When Sr2CaPd3Si6 [C2/m] is calculated with PBEsol, the lowest optical phonon at the zone centre (negative if imaginary) is 69.11 cm⁻¹.

When Sr4SnTe5 [R-3m, #166] is calculated with r2SCAN, the lowest optical phonon at the zone centre (negative if imaginary) is 32.39 cm⁻¹.

When hexagonal MnPtGa [P63/mmc, #194] is calculated with HSE06, the lowest optical phonon at the zone centre (negative if imaginary) is 66.15 cm⁻¹.

When CdHgVO4 [Cm] is calculated with PBEsol, the lowest optical phonon at the zone centre (negative if imaginary) is 71.57 cm⁻¹.

When BePbSSe [R3m, #160] is calculated with PBEsol, the lowest optical phonon at the zone centre (negative if imaginary) is 28.00 cm⁻¹.

When RbIn2TlSe4 [P-6m2, #187] (biaxial ε_∥ = +1%, (10-10) plane) is calculated with PBEsol, the lowest optical phonon at the zone centre (negative if imaginary) is 32.21 cm⁻¹.

When Ba3Zn2O5 [Immm, #71] is calculated with CHGNet 0.3.0 (machine-learned potential), the lowest optical phonon at the zone centre (negative if imaginary) is -122.0 cm⁻¹.

We ran r2SCAN on Cd6S2Te3Se [P1] and found that its lowest optical phonon at the zone centre (negative if imaginary) is 32.82 cm⁻¹.

When InGa3P3Sb [P3m1, #156] (under 3 GPa pressure) is calculated with PBEsol, the lowest optical phonon at the zone centre (negative if imaginary) is 37.87 cm⁻¹.

When MgCd5S6 [Cm, #8] is calculated with r2SCAN, the lowest optical phonon at the zone centre (negative if imaginary) is 43.77 cm⁻¹, the mean electronic relative permittivity is 5.116 and the long-wavelength refractive index (mean over directions) is 2.262.

We ran HSE06 on Y2BiO2 [I4/mmm, #139] ((100)-plane biaxial strain: +2.4%, cell clamped out of plane) and found that its lowest optical phonon at the zone centre (negative if imaginary) is 46.63 cm⁻¹.

We ran MACE-MPA-0 (machine-learned potential) on KRhO2 [R3m, #160] and found that its lowest optical phonon at the zone centre (negative if imaginary) is 96.13 cm⁻¹.